Simulation summary

Formula, Case, Method, Remark, Result
clean m-HfO2(001), "S atom (in C2H5S; bonded to C, and to 2 Hf of the surface) of reacted EtSH (split into C2H5S (on Hf) and H (on O)), coverage = 0.95/nm2", r2SCAN ΔSCF on r2SCAN+rVV10 geometries, "its lab check passed, but had no case like this; the surface is metastable, as it has a lower form; other products may be lower", "S 2p3/2 binding energy (referenced to the vacuum level of the adsorbate-free surface, calibrated to one measured line) 167.31 eV"
adsorbate-free Mo(110), "S atom (bonded to H and C, and to 2 Mo of the surface) of intact adsorbed MeSH, coverage = 0.89/nm2", r2SCAN ΔSCF on r2SCAN+rVV10 geometries, "its lab check passed, but had no case like this; at best metastable, as a reacted form is lower", "S 2p3/2 BE (vs. EF, one-point calibration to experiment) 164.13 eV"
non-crystalline Al2O3 carrying 7.2 fluorine atoms per nm² of surface, "S atom (bonded to H and C, and to Al of the surface) of intact adsorbed EtSH, coverage = 0.90/nm2", HSE06 ΔSCF on r2SCAN+rVV10 geometries, "its lab check passed, but had no case like this; one small patch, and a learned potential made the glass; the surface is metastable, as it has a lower form; a bond of the surface opens", "S 2p3/2 binding energy (referenced to the vacuum level of the adsorbate-free surface, calibrated to one measured line) 170.59 eV"
"Ru(0001), with a quarter layer of O in hcp hollows (2×2)", "S atom (in F3S; bonded to 3 F, and to Ru of the surface) of reacted SF4 (split into F3S (on Ru) and F (on Ru)), coverage 0.99 per nm²", RPBE ΔSCF on r2SCAN+rVV10 geometries, "its lab check passed, but had no case like this; other products may be lower", "S 2p3/2 BE (vs. EF, one-point calibration to experiment) 166.98 eV"